First-principles data

Compound & Space group & Case & Functional & Remark & net spin moment [μB/atom] \\
\hline
(110)-oriented In5NiCo4 surface & P4/mmm & film 8.7 angstroms in thickness & r²SCAN & - & 0.58 \\
(11-20)-oriented OsRuSrO6 surface & P312 & film 5.3 angstroms in thickness & r²SCAN & - & 0.00 \\
FePt4Pd4 & I4/mmm & (100) surface, 8.2 Å film & PBEsol & - & 0.60 \\
(001)-oriented Pt6MnTi5 surface & Immm & film 11.8 angstroms in thickness & BEEF-vdW & - & 0.30 \\
(100)-oriented NiPdCo2 surface & I-4m2 & film 5.4 angstroms in thickness & r²SCAN & - & 1.28 \\
(110)-oriented Al2Co3Mg surface & P4/mmm & film 4.0 angstroms in thickness & HSE06 & - & 0.83 \\
CoMnS3 & P21/m & - & PBEsol+SOC & - & 0.46 \\
(0001)-oriented Fe3Mn surface & P6_3/mmc & film 7.8 angstroms in thickness & PBEsol & doubtful & 0.33 \\
(110)-oriented Co8Si surface & I4/mmm & film 20.8 angstroms in thickness & AM05 & - & 1.28 \\
CmAs & Fm-3m & - & HISS & - & 3.50 \\
MnFe2Ga & Immm & (010) surface, 10.0 Å film & HSE06 & - & 2.40 \\
MnB4 & Pnnm & - & LDA & - & 0.11 \\